Simulation summary

FeMn$_{3}$Se$_{4}$F$_{4}$ [P3m1]
functional: HSE
largest spin moment on one atom: 4.330 μB

Zn$_{8}$Mg$_{2}$Se$_{2}$TeS$_{7}$ [Pm]
functional: SevenNet-l3i5 (machine-learned potential)
shear modulus (Hill average): 22.22 GPa
Young's modulus (Hill average): 59.38 GPa
highest zone-centre vibration of the computed cell: 358.0 cm⁻¹
energy of mixing from MgZn4SeTe4 and MgZn4SeS4 in the R3m structure: 13.36 meV/atom
Poisson's ratio (Hill average): 0.336
longitudinal speed of sound in a polycrystal: 4.737 km/s